{"formula": "triclinic As6 Ga3 In4 P1", "sg": "P1", "case": "neutral In_Ga (site 1 of 3), 28-atom cell, from the pure elements", "xc": "DFT (PBEsol)", "formation energy E_f [eV]": 0.27}
{"formula": "rhombohedral Al3 Ga2 In1 P5 Sb1", "sg": "R3", "xc": "PET-OMAD-S+D3(BJ) (machine-learned potential)", "E_form [eV atom⁻¹]": -0.31}
{"formula": "orthorhombic PtAu5 intermetallic", "sg": "Cmmm", "case": "(010) facet, 17.9 Å film", "xc": "DFT (r2SCAN)", "remark": "doubtful: the k-mesh, or the interpolation on it, may be too coarse", "mean density of states in a window of roughly ±0.2 eV centred on EF [states/eV per atom]": 0.289}
{"formula": "BaPd2P", "sg": "I41/amd", "case": "Au substituting for Pd, 1 in 16", "xc": "MACE-MPA-0 (machine-learned potential)", "substitutional energy [eV]": 0.17}
{"formula": "tetragonal VNi2Ga intermetallic", "sg": "I4/mmm", "case": "(100) facet, 7.8 Å film", "xc": "hybrid DFT (HSE06)", "calculated band-gap energy [eV]": 0.00}
{"formula": "monoclinic K2 Mo1 O2 S2(001) surface", "sg": "C2/c", "case": "12.3 Å film", "xc": "r²SCAN+rVV10", "calculated band-gap energy [eV]": 2.43}
{"formula": "orthorhombic La4RhGa3 intermetallic", "sg": "Pmm2", "xc": "r²SCAN+SOC", "mean density of states in a window of roughly ±0.4 eV centred on EF [states/eV per atom]": 0.881}
{"formula": "tetragonal HfAuAg intermetallic", "sg": "I4mm", "case": "neutral V_Hf, 27-atom cell", "xc": "BEEF-vdW", "mean density of states in a window of roughly ±0.4 eV centred on EF [states/eV per atom]": 0.474}